DFT results

| Formula | System | Functional | Remark | Adsorption energy E_ads (negative = exothermic) [eV] |
|---|---|---|---|---|
| acetylacetone (enol) adsorbed on amorphous SiO2 with 4.1 F per nm² | molecular adsorption, coverage 0.69 nm⁻² | RPBE-D3//r2SCAN+rVV10 | not checked against measurements; one small patch, and a learned potential made the glass; the surface is metastable, as it has a lower form | -0.66 |